| Formula | Symmetry | System | lab value | Method | Remark | E_f [eV per atom] |
|---|---|---|---|---|---|---|
| BiSb3Se2Te4 | Pm | - | - | PET-OMAD-S+D3(BJ) (machine-learned potential) | - | -0.2 |
| GaAl7Ca2O14 | P1 | - | - | PBE | - | -2.9 |
| VWSeS3 | - | 2D form | - | PBEsol | - | -0.8 |
| Sb2SSeTe | R3m | 2D form, 1 layer | - | LDA | doubtful: it includes the strain energy of another functional's geometry | -0.2 |
| HfSi2GeO8 | P-1 | - | - | PW91 | doubtful: it includes the strain energy of another functional's geometry | -2.6 |
| delafossite PdCoO2 | R-3m | - | - | PBE | - | -0.8 |
| SnTiHf2S8 | Cm | 2D form, 1 layer | - | vdW-DF-cx | doubtful: it includes the strain energy of another functional's geometry | -1.3 |
| MoSeTe | P-3m1 | - | - | LDA | doubtful: it includes the strain energy of another functional's geometry | -0.5 |
| Ga2ScYO6 | R3 | - | - | MACE-MPA-0 (machine-learned potential) | - | -2.8 |
| cadmium diarsenide | I4_122 | - | formation enthalpy = -18 kJ/mol | PET-OMat-S+D3(BJ) (machine-learned potential) | - | 0.0 |
| L12 Ni3Mn | - | - | - | PBE | doubtful: it includes the strain energy of another functional's geometry | -0.1 |
| Li2NaKTe2 | Pmma | - | - | SevenNet-l3i5 (machine-learned potential) | - | -1.0 |